Calculated properties

| Crystal | Space group | Functional | Remark | Highest zone-center phonon frequency [cm⁻¹] |
|---|---|---|---|---|
| Ca5Ga4Sn | P4/mmm | MACE-MPA-0 (machine-learned potential) | without LO-TO splitting | 172 |